First-principles data

Compound  Theory  Remark  E_ads (vs. isolated atom, negative = bound) [eV]
Re_1 on Co(0001)  RPBE  the same calculation in r2SCAN+rVV10 missed its lab check on metal adatoms  -3.832
isolated titanium adatom on the (110) surface of copper subjected to 3% tensile biaxial strain  DFT-PBEsol  the same calculation in r2SCAN+rVV10 missed its lab check on metal adatoms; the adatom is metastable, as it's lower once it enters or rearranges the surface  -4.710
Nb_1 on Rh(100)  DFT-PBEsol  the same calculation in r2SCAN+rVV10 missed its lab check on metal adatoms; the adatom is metastable, as it's lower once it enters or rearranges the surface  -8.316
Ti/anatase TiO2(101) (single adatom, bare surface)  rev-vdW-DF2  the same calculation in r2SCAN+rVV10 missed its lab check on metal adatoms; the adatom is metastable, as it's lower once it enters or rearranges the surface  -5.876
a single Rh adatom on Pt(111)  DFT-PBEsol  the same calculation in r2SCAN+rVV10 missed its lab check on metal adatoms  -4.803
Al_1 on Mo(211)  RPBE  the same calculation in r2SCAN+rVV10 missed its lab check on metal adatoms  -4.106
a single Bi adatom on bare β-Mo2N(001)  RPBE  the same calculation in r2SCAN+rVV10 missed its lab check on metal adatoms  -3.387
a single Ti adatom on Ni(111) under 1.5% of biaxial tension  r2SCAN+rVV10  this method missed its lab check on metal adatoms  -4.953
isolated S atom adsorbed on the bare (10-10) facet of wurtzite ZnO  HSE06+D3(BJ)//r2SCAN+rVV10  not checked against measurements  -2.564
Ag_1 on Ru(10-10)  RPBE  the same calculation in r2SCAN+rVV10 missed its lab check on metal adatoms; the program warned about an electronic state; the slab's magnetism may be an artefact  -2.263
F_1 on Al(110)  RPBE  not checked against measurements  -5.287
isolated Au atom on a WSe2 monolayer under 1.5% in-plane biaxial tensile strain  r2SCAN+rVV10  this method missed its lab check on metal adatoms  -0.959
a single Zr adatom on Ag(111)  RPBE  the same calculation in r2SCAN+rVV10 missed its lab check on metal adatoms  -2.492
a single B adatom on bare TiN(111), ending in Ti  r2SCAN+rVV10  not checked against measurements; the slab's magnetism may be an artefact  -5.684
a single Sb adatom on monolayer 1T-HfS2  r2SCAN+rVV10  not checked against measurements  -0.480
single cobalt adatom on gold (111) subjected to 3% in-plane biaxial compression  r2SCAN+rVV10  this method missed its lab check on metal adatoms  -3.062
single Cu adatom on monolayer WS2  r2SCAN+rVV10  this method missed its lab check on metal adatoms  -1.448
single Zn adatom on Si(100)-(2×1), with one OH and one H on each dimer, and every OH on the same side of the row  rev-vdW-DF2  the same calculation in r2SCAN+rVV10 missed its lab check on metal adatoms; the adatom is only metastable, as it can react with the surface  -0.177
isolated Na adatom on the clean (001) surface of tetragonal β-Mo2N-type W2N  r2SCAN+rVV10  this method missed its lab check on metal adatoms; the slab's magnetism may be an artefact; the surface is metastable, as it has a lower form  -1.845
Au_1 on Ir(110)  r2SCAN+rVV10  this method missed its lab check on metal adatoms; the program warned about an electronic state; the slab's magnetism may be an artefact  -4.186
a single Nb adatom on θ-TaN(0001), with a full layer of NH in the places of the next N  r2SCAN+rVV10  this method missed its lab check on metal adatoms; the adatom is metastable, as it's lower once it enters or rearranges the surface; it has partly or wholly broken a bond of the surface; the program warned about an electronic state; the slab's magnetism may be an artefact; an idealized termination  -6.817